Calculated properties

We ran ωB97X-D3(BJ) on the exchange reaction RuF5(g) + SiH2Cl2(g) → RuHF4(g) + SiHCl2F(g) and found that its distance between the Ru and F atoms of the reacting bond in the first reactant is 1.83 Å, its Ru-F Mayer BO (reacting bond, reactant 1) is 0.89, its Hirshfeld stockholder charge of the first reactant's ruthenium atom is 1.02 e, its Si–H bond length (reacting bond, second reactant) is 1.47 Å, its Si–H Mayer bond order in the second reactant (reacting bond) is 0.94 and its silicon partial charge in reactant 2 (Hirshfeld scheme) is 0.35 e. When the aqueous cleavage of the Si-N bond of SiF3-N(SiH3)2 (a cluster model of silicon nitride) by water (helped by NH3) (3 further explicit waters, etchant at 1 mol/L, associative path) is calculated with r2SCAN-D4/SMD//B3LYP-D4 (remark: this method missed its lab check), the G_rel of the reactant complex (RC) at 25 °C, with the infinitely separated reactants set to zero is 30.3 kJ/mol, the ΔG for forming the first intermediate, an adduct, from the separate reactants at 25 °C is -3.9 kJ/mol, the G_rel of intermediate 2 (adduct, 25 °C, reference: reactants at infinite separation) is -42.7 kJ/mol, the ΔG(separated reactants → H-transfer TS3) at 25 °C is 3.2 kJ/mol, the G(INT3, adduct) − G(separated reactants) at 25 °C is 1.1 kJ/mol and the Gibbs free energy of TS4 (Si–N cleavage and H transfer) relative to the separated reactants at 25 °C is -3.7 kJ/mol.